Crystal	Symmetry	Method	Result
Sc6SiTe5	C2/m, #12	DFT-r2SCAN	sizes of spin moments (with spin-orbit coupling, Sc) 0.13 μB; net spin moment (with spin-orbit coupling) 1.39 μB per formula unit
CrF3	P4/mbm	r2SCAN+U	electron density of states mass 5.9 m_e; effective density of conduction states at 300 K 3.6e+20 per cm³; distance to the next conduction band of its spin 0.00 eV; hole mass 5.4 m_e; hole density of states mass 17 m_e; effective density of valence states at 300 K 1.7e+21 per cm³
PdCuAu4	C2/m, #12	DFT-r2SCAN	volume 16.3 Å³ per atom
ScRuRhSi2	I-4m2, #119	DFT-r2SCAN	colour CIELAB (L*) 76; colour CIELAB (a*) 3; colour CIELAB (b*) 9; colour CIELAB (C*) 10